Computed values

orthorhombic lead(IV) oxide in Pnma, (100) slab, thickness t = 12.2 Å
functional: MS-B86bl
WF: 6.77 eV

cubic SnCaF<sub>6</sub> in Fm-3m, (001) slab, thickness t = 8.4 Å
functional: HSE06 hybrid DFT
theoretical band gap E<sub>g</sub>: 7.61 eV